Computed values

Compound & Space group & Method & Remark & Result \\
\hline
tetragonal ScTiFe$_2$C & P4/mmm, tetragonal & PBEsol & - & shear modulus (VRH average) 56.23 GPa; VRH-averaged elastic modulus E 154.1 GPa; elastic stiffness coefficient c$_{11}$ 305.6 GPa; elastic stiffness coefficient c$_{12}$ 151.4 GPa; elastic stiffness coefficient c$_{13}$ 120.4 GPa; elastic stiffness coefficient c$_{33}$ 383.0 GPa \\
tetragonal PbCd$_4$Se$_5$ & I$\bar{4}$, tetragonal & PET-OMAD-S (machine-learned potential) & - & shear modulus (VRH average) 3.73 GPa; VRH-averaged elastic modulus E 10.90 GPa; elastic stiffness coefficient c$_{11}$ 53.82 GPa; elastic stiffness coefficient c$_{12}$ 43.47 GPa; elastic stiffness coefficient c$_{13}$ 43.97 GPa; elastic stiffness coefficient c$_{33}$ 55.98 GPa \\
monoclinic ScC$_2$ & C2/m, monoclinic & PET-OMat-S (machine-learned potential) & - & shear modulus (VRH average) 55.03 GPa; VRH-averaged elastic modulus E 138.9 GPa; VRH Poisson's ratio 0.262; v$_L$ (polycrystal) 7.175 km/s; transverse wave speed c$_T$ in a polycrystalline solid 4.074 km/s; elastic-constant Debye temperature T$_D$ 597.1 K \\
NaCaTlSn & F-43m & PET-OMat-S (machine-learned potential) & - & shear modulus (VRH average) 17.02 GPa; VRH-averaged elastic modulus E 42.43 GPa; elastic stiffness coefficient c$_{11}$ 47.11 GPa; elastic stiffness coefficient c$_{12}$ 18.24 GPa; elastic stiffness coefficient c$_{44}$ 19.01 GPa; VRH Poisson's ratio 0.246 \\
tetragonal Ni$_3$P$_2$ & P$\bar{4}$m2, tetragonal & PET-OMat-S (machine-learned potential) & - & shear modulus (VRH average) 32.65 GPa; VRH-averaged elastic modulus E 92.08 GPa; elastic stiffness coefficient c$_{11}$ 202.4 GPa; elastic stiffness coefficient c$_{12}$ 153.4 GPa; elastic stiffness coefficient c$_{13}$ 140.5 GPa; elastic stiffness coefficient c$_{33}$ 274.6 GPa \\
rhombohedral MnAl$_2$HfO$_6$ & R3, rhombohedral & MACE-MPA-0 (machine-learned potential) & not the ground state & shear modulus (VRH average) 83.69 GPa; VRH-averaged elastic modulus E 215.9 GPa; elastic stiffness coefficient c$_{11}$ 346.0 GPa; elastic stiffness coefficient c$_{12}$ 161.5 GPa; elastic stiffness coefficient c$_{13}$ 87.40 GPa; elastic stiffness coefficient c$_{33}$ 233.7 GPa \\
triclinic Sr$_8$Sn$_3$GeP$_8$ & P1, triclinic & PET-OMat-S (machine-learned potential) & - & shear modulus (VRH average) 20.97 GPa; VRH-averaged elastic modulus E 53.11 GPa; VRH Poisson's ratio 0.266; v$_L$ (polycrystal) 4.009 km/s; transverse wave speed c$_T$ in a polycrystalline solid 2.264 km/s; elastic-constant Debye temperature T$_D$ 247.0 K \\
orthorhombic MgCdHgS$_3$ & C222$_1$, orthorhombic & PET-OMat-S (machine-learned potential) & - & shear modulus (VRH average) 18.01 GPa; VRH-averaged elastic modulus E 48.47 GPa; Γ-point frequency of the computational cell's topmost phonon branch 333.2 cm-1; ΔE relative to the Imm2 configuration -0.021 meV per atom; VRH Poisson's ratio 0.346; v$_L$ (polycrystal) 4.018 km/s \\
orthorhombic La$_2$SbTe & Imma, orthorhombic & MACE-MPA-0 (machine-learned potential) & - & shear modulus (VRH average) 25.72 GPa; VRH-averaged elastic modulus E 66.00 GPa; VRH Poisson's ratio 0.283; v$_L$ (polycrystal) 3.665 km/s; transverse wave speed c$_T$ in a polycrystalline solid 2.016 km/s; elastic-constant Debye temperature T$_D$ 205.3 K \\
Ag5SbO4Se & P4/nmm & MACE-MPA-0 (machine-learned potential) & - & shear modulus (VRH average) 9.22 GPa; VRH-averaged elastic modulus E 25.85 GPa; elastic stiffness coefficient c$_{11}$ 59.93 GPa; elastic stiffness coefficient c$_{12}$ 36.33 GPa; elastic stiffness coefficient c$_{13}$ 35.70 GPa; elastic stiffness coefficient c$_{33}$ 60.62 GPa \\
orthorhombic Sr$_4$Pt$_3$P & Pmm2, orthorhombic & PET-OMat-S (machine-learned potential) & - & shear modulus (VRH average) 22.80 GPa; VRH-averaged elastic modulus E 58.92 GPa; VRH Poisson's ratio 0.292; v$_L$ (polycrystal) 3.252 km/s; transverse wave speed c$_T$ in a polycrystalline solid 1.763 km/s; elastic-constant Debye temperature T$_D$ 194.4 K \\
triclinic Ir$_2$RhTe$_8$ & P$\bar{1}$, triclinic & PET-OMAD-S (machine-learned potential) & - & shear modulus (VRH average) 47.53 GPa; VRH-averaged elastic modulus E 117.9 GPa; VRH Poisson's ratio 0.241; v$_L$ (polycrystal) 3.837 km/s; transverse wave speed c$_T$ in a polycrystalline solid 2.243 km/s; elastic-constant Debye temperature T$_D$ 256.4 K \\
ε-Mn$_4$N & - & SevenNet-l3i5 (machine-learned potential) & - & shear modulus (VRH average) 87.56 GPa; VRH-averaged elastic modulus E 225.5 GPa; elastic stiffness coefficient c$_{11}$ 401.9 GPa; elastic stiffness coefficient c$_{12}$ 64.21 GPa; elastic stiffness coefficient c$_{44}$ 54.58 GPa; VRH Poisson's ratio 0.287 \\
monoclinic ZrTi$_2$WC$_4$ & C2/m, monoclinic & SevenNet-l3i5 (machine-learned potential) & - & shear modulus (VRH average) 154.1 GPa; VRH-averaged elastic modulus E 385.0 GPa; VRH Poisson's ratio 0.249; v$_L$ (polycrystal) 7.647 km/s; transverse wave speed c$_T$ in a polycrystalline solid 4.421 km/s; elastic-constant Debye temperature T$_D$ 656.5 K \\
trigonal B$_6$P$_3$AsSb$_2$ & P3m1, trigonal & PBEsol & - & shear modulus (VRH average) 116.3 GPa; VRH-averaged elastic modulus E 271.7 GPa; elastic stiffness coefficient c$_{11}$ 297.5 GPa; elastic stiffness coefficient c$_{12}$ 59.90 GPa; elastic stiffness coefficient c$_{13}$ 43.50 GPa; elastic stiffness coefficient c$_{33}$ 338.7 GPa \\
rhombohedral LaCdSbS & R$\bar{3}$m, rhombohedral & MACE-MPA-0 (machine-learned potential) & - & shear modulus (VRH average) 9.87 GPa; VRH-averaged elastic modulus E 27.68 GPa; elastic stiffness coefficient c$_{11}$ 73.15 GPa; elastic stiffness coefficient c$_{12}$ 46.77 GPa; elastic stiffness coefficient c$_{13}$ 29.24 GPa; elastic stiffness coefficient c$_{33}$ 69.39 GPa \\
cubic AgTlGeF$_6$ & F$\bar{4}$3m, cubic & PET-MAD-S 1.6 (machine-learned potential) & - & shear modulus (VRH average) 10.43 GPa; VRH-averaged elastic modulus E 29.23 GPa; elastic stiffness coefficient c$_{11}$ 74.39 GPa; elastic stiffness coefficient c$_{12}$ 36.73 GPa; elastic stiffness coefficient c$_{44}$ 6.87 GPa; VRH Poisson's ratio 0.401 \\
cubic Sr$_3$MgO$_4$ & Pm$\bar{3}$m, cubic & PBEsol & - & shear modulus (VRH average) 65.46 GPa; VRH-averaged elastic modulus E 161.7 GPa; elastic stiffness coefficient c$_{11}$ 200.8 GPa; elastic stiffness coefficient c$_{12}$ 52.13 GPa; elastic stiffness coefficient c$_{44}$ 60.13 GPa \\
tetragonal CaGeTe$_2$ & P4/mmm, tetragonal & PBEsol & - & shear modulus (VRH average) 27.94 GPa; VRH-averaged elastic modulus E 69.87 GPa; elastic stiffness coefficient c$_{11}$ 88.61 GPa; elastic stiffness coefficient c$_{12}$ 45.15 GPa; elastic stiffness coefficient c$_{13}$ 10.53 GPa; elastic stiffness coefficient c$_{33}$ 110.8 GPa \\
orthorhombic TaNbW$_6$ & Cmmm, orthorhombic & PBEsol & - & shear modulus (VRH average) 134.5 GPa; VRH-averaged elastic modulus E 349.7 GPa; VRH Poisson's ratio 0.300; v$_L$ (polycrystal) 5.141 km/s; transverse wave speed c$_T$ in a polycrystalline solid 2.750 km/s; elastic-constant Debye temperature T$_D$ 362.4 K \\
trigonal Ti$_6$C & P$\bar{3}$1m, trigonal & MACE-MPA-0 (machine-learned potential) & - & shear modulus (VRH average) 42.42 GPa; VRH-averaged elastic modulus E 115.0 GPa; elastic stiffness coefficient c$_{11}$ 197.6 GPa; elastic stiffness coefficient c$_{12}$ 115.9 GPa; elastic stiffness coefficient c$_{13}$ 85.64 GPa; elastic stiffness coefficient c$_{33}$ 227.7 GPa \\
AgZnVO4 & I-4 & CHGNet 0.3.0 (machine-learned potential) & - & shear modulus (VRH average) 4.55 GPa; VRH-averaged elastic modulus E 13.23 GPa; elastic stiffness coefficient c$_{11}$ 56.14 GPa; elastic stiffness coefficient c$_{12}$ 38.38 GPa; elastic stiffness coefficient c$_{13}$ 43.37 GPa; elastic stiffness coefficient c$_{33}$ 53.64 GPa \\
In4GaN5 & I-4m2 & PET-OMAD-S+D3(BJ) (machine-learned potential) & - & shear modulus (VRH average) 55.39 GPa; VRH-averaged elastic modulus E 147.4 GPa; elastic stiffness coefficient c$_{11}$ 238.3 GPa; elastic stiffness coefficient c$_{12}$ 70.97 GPa; elastic stiffness coefficient c$_{13}$ 124.6 GPa; elastic stiffness coefficient c$_{33}$ 190.6 GPa \\
monoclinic Co$_3$Ni$_2$Si$_5$ & C2/m, monoclinic & MACE-MPA-0 (machine-learned potential) & - & shear modulus (VRH average) 31.62 GPa; VRH-averaged elastic modulus E 90.54 GPa; VRH Poisson's ratio 0.432; v$_L$ (polycrystal) 6.246 km/s; transverse wave speed c$_T$ in a polycrystalline solid 2.166 km/s; elastic-constant Debye temperature T$_D$ 332.6 K \\
monoclinic B$_2$ClBr$_5$ & Pm, monoclinic & PET-MAD-S 1.6+D3(BJ) (machine-learned potential) & - & shear modulus (VRH average) 4.39 GPa; VRH-averaged elastic modulus E 11.15 GPa; VRH Poisson's ratio 0.270 \\
InAlTe2 & Pnma & PBEsol & - & shear modulus (VRH average) 11.53 GPa; VRH-averaged elastic modulus E 29.05 GPa; ΔE relative to I4/mcm 73.53 meV per atom; VRH Poisson's ratio 0.260; v$_L$ (polycrystal) 2.558 km/s; transverse wave speed c$_T$ in a polycrystalline solid 1.457 km/s \\
trigonal NiAg$_4$Al$_5$ & P3m1, trigonal & PET-OMat-S (machine-learned potential) & - & shear modulus (VRH average) 10.15 GPa; VRH-averaged elastic modulus E 29.38 GPa; elastic stiffness coefficient c$_{11}$ 120.8 GPa; elastic stiffness coefficient c$_{12}$ 73.92 GPa; elastic stiffness coefficient c$_{13}$ 72.40 GPa; elastic stiffness coefficient c$_{33}$ 164.7 GPa \\
tetragonal Ti$_2$FeIr$_2$CuGa$_2$ & I$\bar{4}$, tetragonal & PET-OMat-S (machine-learned potential) & - & shear modulus (VRH average) 70.23 GPa; VRH-averaged elastic modulus E 186.6 GPa; Γ-point frequency of the computational cell's topmost phonon branch 311.0 cm-1; configurational energy relative to the ordered P$\bar{4}$m2 structure containing 100% unlike pairs 23.92 meV per atom; VRH Poisson's ratio 0.329; v$_L$ (polycrystal) 4.984 km/s \\
tetragonal Ca$_5$Bi$_2$O$_2$ & P4/mmm, tetragonal & PBEsol & - & shear modulus (VRH average) 34.24 GPa; VRH-averaged elastic modulus E 85.01 GPa; elastic stiffness coefficient c$_{11}$ 89.78 GPa; elastic stiffness coefficient c$_{12}$ 54.09 GPa; elastic stiffness coefficient c$_{13}$ 25.31 GPa \\
orthorhombic TaNb$_2$W$_5$ & Cmmm, orthorhombic & PET-MAD-S 1.6 (machine-learned potential) & - & shear modulus (VRH average) 83.02 GPa; VRH-averaged elastic modulus E 217.1 GPa; Γ-point frequency of the computational cell's topmost phonon branch 232.6 cm-1; ΔE relative to the I4/mmm configuration -3.459 meV per atom; VRH Poisson's ratio 0.308; v$_L$ (polycrystal) 4.323 km/s \\
Na2HgSnS2Te2 & Fmm2 & PET-MAD-S 1.6 (machine-learned potential) & - & shear modulus (VRH average) 6.68 GPa; VRH-averaged elastic modulus E 18.55 GPa; VRH Poisson's ratio 0.389; v$_L$ (polycrystal) 2.899 km/s; transverse wave speed c$_T$ in a polycrystalline solid 1.234 km/s; elastic-constant Debye temperature T$_D$ 130.2 K \\
monoclinic Ag$_2$P$_2$S$_7$ & C2/m, monoclinic & MACE-MPA-0 (machine-learned potential) & - & shear modulus (VRH average) 11.56 GPa; VRH-averaged elastic modulus E 30.56 GPa; VRH Poisson's ratio 0.322; v$_L$ (polycrystal) 3.719 km/s; transverse wave speed c$_T$ in a polycrystalline solid 1.908 km/s; elastic-constant Debye temperature T$_D$ 221.0 K \\